r2SCAN predicts that LaCu10In (No. 47) has a Re(ε) at 633 nm of -12 and an imaginary permittivity ε″ at 633 nm of 15.
r2SCAN gives Mg5Ga6 (Cmmm) a Re(ε) at 633 nm of 10 and an imaginary permittivity ε″ at 633 nm of 31.